Task: estimate the r2SCAN result for Mn2PtAl (I4/mmm).
Answer: crystallographic density D_x 9.36 g/cm³, decomposition energy ΔE_d (compound minus competing phases) 107 meV per atom, cohesive energy E_c 4.45 eV/atom and DOS(E_F) 0.39 per eV per atom

Task: estimate the HSEsol result for SrIF (Pnma).
Answer: V/N 27.2 Å³/atom